We ran r2SCAN on r2SCAN+rVV10 geometries on an F atom (in C4F6; bonded to C; F-C 1.30 Å; one of 2 alike) of reacted octafluorocyclobutane (split into C4F6 (on Ti) and 2 × F (on Ti)) on bare, unpassivated (100) TiN (at a coverage of 0.86/nm²) (remark: other products may be lower) and found that its ground-state q_Bader(F) is -0.65 e.